Q: What does DFT (r2SCAN) give for As_Ga (q = 0) (site 3 of 3) in ordered Ga0.5Al0.5As [P1, no. 1] (24-atom supercell, elemental reference states) (remark: doubtful: it includes the strain energy of another functional's geometry)?
A: The formation energy is 2.49 eV.

Task: estimate the DFT (PBE) result for a neutral Ru-on-Ir antisite in TiRuIrAl [P4mm] (32-atom cell, from the pure elements) (remark: doubtful: it includes the strain energy of another functional's geometry).
Answer: formation energy 0.03 eV

Task: estimate the DFT (PBE) result for Ir_Ru in Ru-Fe-Ni-Al compound RuFeNiAl [F-43m, no. 216] (1 out of 8) (remark: doubtful).
Answer: density of states within about 0.4 eV of the Fermi level 0.739 states/eV per atom

Task: estimate the DFT (r2SCAN) result for Vac_Ta (q = 0) (site 1 of 3) in NbTa3Si4C8 [P3m1, no. 156] (supercell of 48 atoms).
Answer: density of states within about 0.4 eV of the Fermi level 0.234 states/eV per atom